Simulation summary

Calculations on a Ga atom (bonded to 5 O; 2.97 Å from the defect) at interstitial H (charge +1; as a hydroxyl; nearest metals Ga at 2.5 Å, In at 2.7 Å, Zn at 2.7 Å, In at 2.9 Å and Ga at 2.9 Å) in a-InGaZnO (In:Ga:Zn = 1:2:1) with HSE06 on r²SCAN geometries (remark: such values missed their lab check; a learned potential made the glass) yield a ⁷¹Ga quadrupole coupling C_Q (eQV_zz/h) of -30.8 MHz.
Calculations on a Ga atom (bonded to 4 O; 3.27 Å from the defect) at interstitial H (charge +1; as a hydroxyl; nearest metals Ga at 2.5 Å, In at 2.6 Å, In at 2.8 Å, Zn at 2.8 Å and Ga at 2.8 Å) in amorphous InGaZnO4 with DFT (r2SCAN) (remark: such values missed their lab check; a learned potential made the glass) yield a ⁷¹Ga quadrupole coupling C_Q (eQV_zz/h) of -12.9 MHz and a η (EFG) of 0.26.
With LAK on r²SCAN geometries, we obtain for a Ga atom (bonded to 4 O; 3.89 Å from the defect) at interstitial H (charge -1; as a hydroxyl; nearest metals Zn at 2.5 Å, In at 2.7 Å, Ga at 2.8 Å, In at 2.8 Å and In at 3.0 Å) in amorphous In-Ga-Zn oxide (In:Ga:Zn = 1:3:2) (remark: such values missed their lab check; a learned potential made the glass; metals trap two of the electrons, and in HSE06 such forms are almost never as stable as charge +1; includes a lasting rearrangement of the glass) a ⁷¹Ga quadrupole coupling C_Q (eQV_zz/h) of -14.1 MHz.
With HSE06 on r²SCAN geometries, we obtain for a Ga atom (bonded to 4 O at 1.81 to 1.90 Å) in amorphous oxide of In and Ga in the atomic ratio 1:1 (quenched structure 2, no defects) (remark: such values missed their lab check; a learned potential made the glass; the sign means little, as η is near 1) a ⁷¹Ga quadrupole coupling C_Q (eQV_zz/h) of 27.6 MHz.
Calculations on a Ga atom (bonded to 4 O; to 5 O without the defect; 2.44 Å from the defect) at an O vacancy (charge +2; the missing O was bonded to 2 Ga and 1 Zn; nearest metals Zn at 1.6 Å, Ga at 2.4 Å, Ga at 2.7 Å, Zn at 3.5 Å and Ga at 3.5 Å) in a-InGaZnO (In:Ga:Zn = 2:3:1) with HSE06 on r²SCAN geometries (remark: such values missed their lab check; a learned potential made the glass) yield a ⁷¹Ga quadrupole coupling C_Q (eQV_zz/h) of 23.1 MHz.
With DFT (r2SCAN), we obtain for a Ga atom (bonded to 4 O at 1.83 to 1.86 Å) in amorphous In-Ga-Zn oxide (In:Ga:Zn = 4:1:1) (defect-free, quenched sample 3) (remark: such values missed their lab check; a learned potential made the glass) a ⁷¹Ga quadrupole coupling C_Q (eQV_zz/h) of -16.6 MHz and a η (EFG) of 0.58.
With DFT (r2SCAN), we obtain for a Ga atom (bonded to 4 O at 1.83 to 1.87 Å) in a-InGaZnO (In:Ga:Zn = 1:3:6) (quenched structure 2, no defects) (remark: such values missed their lab check; a learned potential made the glass) a ⁷¹Ga quadrupole coupling C_Q (eQV_zz/h) of 14.6 MHz and a η (EFG) of 0.81.
With LAK on r²SCAN geometries, we obtain for a Ga atom (bonded to 4 O; 3.46 Å from the defect) at an O vacancy (charge +2; the missing O was bonded to 2 In and 2 Zn; nearest metals In at 2.0 Å, Zn at 2.4 Å, In at 2.5 Å, Zn at 3.2 Å and Zn at 3.3 Å) in a-InGaZnO (In:Ga:Zn = 1:1:2) (remark: such values missed their lab check; a learned potential made the glass; includes a lasting rearrangement of the glass) a ⁷¹Ga quadrupole coupling C_Q (eQV_zz/h) of 30.0 MHz.
Calculations on a Ga atom (bonded to 4 O at 1.84 to 1.89 Å) in a-InGaZnO (In:Ga:Zn = 2:2:1) (quenched structure 6, no defects) with r²SCAN with semicore states (remark: such values missed their lab check; a learned potential made the glass) yield a ⁷¹Ga quadrupole coupling C_Q (eQV_zz/h) of 18.1 MHz.
With LAK on r²SCAN geometries, we obtain for a Ga atom (bonded to 4 O; 3.45 Å from the defect) at interstitial H (charge -1; as H on metal; nearest metals Ga at 1.5 Å, Ga at 2.9 Å, Ga at 2.9 Å, Ga at 3.0 Å and Ga at 3.0 Å) in amorphous Ga2O3 (remark: such values missed their lab check; a learned potential made the glass; usually not the lowest form at this charge; includes a lasting rearrangement of the glass) a ⁷¹Ga quadrupole coupling C_Q (eQV_zz/h) of -20.6 MHz.
Calculations on a Ga atom (bonded to 4 O at 1.81 to 1.90 Å) in amorphous oxide of Ga and Zn in the atomic ratio 1:5 (quenched structure 2, no defects) with DFT (r2SCAN) (remark: such values missed their lab check; a learned potential made the glass) yield a ⁷¹Ga quadrupole coupling C_Q (eQV_zz/h) of -17.0 MHz and a η (EFG) of 0.79.
Calculations on a Ga atom (bonded to 5 O at 1.87 to 2.00 Å) in amorphous In-Ga-Zn oxide (In:Ga:Zn = 3:1:2) (defect-free, quenched sample 6) with HSE06 on r²SCAN geometries (remark: such values missed their lab check; a learned potential made the glass) yield a ⁷¹Ga quadrupole coupling C_Q (eQV_zz/h) of 10.7 MHz.